Computed values

crystal  symmetry  system  functional  remark  result
GaN  -  Moᵢ center, net spin 3 μB at charge +3 and 2 μB at charge +2  HSE06  from an extrapolated curve; such barriers missed their lab check, and real ones can be far lower  classical capture barrier from the configuration-coordinate curves (electron capture at charge +3) 0.42 eV
polar orthorhombic HfO₂  Pca2₁  Ti_{Hf} center, net spin 1 μB at charge -1 and 2 μB at charge -2  HISS  such barriers missed their lab check, and real ones can be far lower  classical capture barrier from the configuration-coordinate curves (electron capture at charge -1) 0.01 eV; Marcus capture barrier (electron capture at charge -1) 0.01 eV
beta-Si₃N₄  P6₃/m  Irᵢ center, net spin 1 μB at charge 0 and 0 μB at charge -1  DD-r²SCAN  from an extrapolated curve; such barriers missed their lab check, and real ones can be far lower  classical capture barrier from the configuration-coordinate curves (hole capture at charge -1) 1.49 eV
Si  -  Hᵢ–C_{Si} center, net spin 1 μB at charge 0 and 0 μB at charge -1  HSE06  from an extrapolated curve; such barriers missed their lab check, and real ones can be far lower  classical capture barrier from the configuration-coordinate curves (hole capture at charge -1) 1.37 eV
4H-SiC  -  V_{Si}–B_{Si} center, on the hexagonal site of Si and the hexagonal site of Si, net spin 3 μB at charge -2 and 2 μB at charge -3, in a metastable form at charge -3  DD-r²SCAN  the spin is unsure; the pair isn't bound at some charges; from an extrapolated curve; such barriers missed their lab check, and real ones can be far lower  classical capture barrier from the configuration-coordinate curves (electron capture at charge -2) 0.04 eV